Simulation summary

Crystal; Symmetry; Case; observed; Method; Result
CsSmZnTe3; Cmcm; -; density = 5.575 g/cm³ (orthorhombic, 153 K, calculated from X-ray cell); r2SCAN; "calculated density 5.34 g/cm^3; energy above the lowest-energy combination of other phases -15 meV per atom"
Bi2MgSnO6; P21/c; -; -; r2SCAN; E_form -1.8 eV/atom
CuPt-ordered Ga0.5Al0.5As; -; -; -; r²SCAN+rVV10; total magnetic moment per atom 0.0 μ_B/atom
delta-tantalum nitride; Fm-3m; no spin; "TaN (hexagonal, P-62m): cohesive energy = 7.8 eV per atom (atomization enthalpy at 298 K, thermochemical cycle); TaN (δ, fcc, Fm-3m): density = 15.6 g/cm³"; r2SCAN; "calculated density 15.24 g/cm^3; cohesive energy 7.33 eV/atom; total DOS at the Fermi energy 0.365 per eV per atom"